* Li7NbO6 [R3], +3% biaxial strain in the (10-10) plane, other dimensions held: HSE06@PBE theoretical min. direct gap 5.969 eV
* Sc2BN3 [I4/mmm]: PBE theoretical band gap E$_g$ 0.00 eV
* ordered In$_{0.5}$Ga$_{0.5}$O [P4mm]: rev-vdW-DF2 D(E) averaged from about 0.2 eV below to about 0.2 eV above E$_F$ 0.242 states/eV per atom, Fermi velocity averaged over the Fermi surface 2.605 10⁵ m/s
* GaS [P63/mmc]: LDA (VWN) D(E) averaged from about 0.2 eV below to about 0.2 eV above E$_F$ 0.283 states/eV per atom, Fermi velocity averaged over the Fermi surface 8.322 10⁵ m/s
* L12 Pt$_3$In [Pm$\bar{3}$m]: PBEsol elastic modulus C$_{44}$ 97.48 GPa, Poisson's ratio from the Hill-averaged bulk and shear moduli 0.350, polycrystalline longitudinal sound velocity 4.260 km s⁻¹, aggregate shear-wave velocity V$_S$ 2.045 km s⁻¹, Debye temperature Θ$_D$ from the average sound velocity 272.1 K; vs expt.: Debye temperature = 272 K (Cu3Au type, calorimetric, extrapolated to 0 K)
* PtSSe, two-dimensional crystal: PBE (remark: doubtful) ionization potential 6.35 eV
* FeCoNi [Amm2], (001) biaxial strain, ε = +1.5%: PBEsol D(E) averaged from about 0.2 eV below to about 0.2 eV above E$_F$ 0.917 states/eV per atom, degree of spin polarisation around E$_F$ -61.30 %, maximum site-projected spin moment 2.448 Bohr magnetons, average in-plane stress (σ$_{xx}$ + σ$_{yy}$)/2 (tensile > 0) 4.671 GPa
* SnS, two-dimensional crystal: PW91 directionally averaged hole effective mass (harmonic mean) 0.864 mₑ